Mo0.5W0.5Te2 on In2Se3-tet
functional: r2SCAN+rVV10 with HSE06 band edges
remark: this method failed a lab check: barrier for holes
barrier height for holes going from In$_{2}$Se$_{3}$-tet to Mo$_{0.5}$W$_{0.5}$Te$_{2}$: -0.544 eV

Ag(111) (Fm$\bar{3}$m)/Rb$_{2}$S(110) (Fm$\bar{3}$m) stack, lattice match 3
functional: r2SCAN+rVV10
d$_{min}$ (film–substrate): 2.61 Å
interface dipole potential step ΔV: 2.40 eV

Fm-3m Cu(100) on P-31m PbSb2O6(11-20)
functional: r2SCAN+rVV10
remark: this method failed a lab check: work of separation
work per unit area to separate the interface into two free surfaces: 1.68 J/m2

Cd$_{4}$Te$_{2}$SeS (space group I$\bar{4}$2m, tetragonal)
functional: r2SCAN
formation enthalpy: -0.65 eV per atom

Co(0001) (P6$_{3}$/mmc)/AuZn(110) (Pm$\bar{3}$m) stack, lattice match 2
functional: r2SCAN+rVV10
work per unit area to separate the interface into two free surfaces: 3.29 J/m2
d$_{min}$ (film–substrate): 2.47 Å
ΔΦ (Co relative to AuZn): 0.190 eV

Fm-3m Ag(110) on P2/c MgWO4(110), fit 3
functional: r2SCAN+rVV10 with HSE06 band edges
remark: this method failed a lab check: a barrier's change between two metals on one substrate
n-type Schottky barrier: 0.349 eV
p-type Schottky barrier: 4.46 eV

LaInO$_{3}$(001) (Pnma)/SrN$_{6}$(011) (Fddd) stack
functional: r2SCAN+rVV10
work per unit area to separate the interface into two free surfaces: 1.19 J/m2
d$_{min}$ (film–substrate): 2.40 Å
interface dipole potential step ΔV: -0.543 eV

SiGe (Ge content 12.5%)/SiSn (Sn content 9.375%), pseudomorphic on Si$_{0.75}$Ge$_{0.25}$(001)
functional: HSE06+SOC
barrier height for electrons going from Si$_{0.875}$Ge$_{0.125}$ to Si$_{0.90625}$Sn$_{0.09375}$: 0.0296 eV
barrier height for holes going from Si$_{0.875}$Ge$_{0.125}$ to Si$_{0.90625}$Sn$_{0.09375}$: -0.209 eV
computed energy gap of Si$_{0.875}$Ge$_{0.125}$: 0.997 eV
computed energy gap of Si$_{0.90625}$Sn$_{0.09375}$: 0.818 eV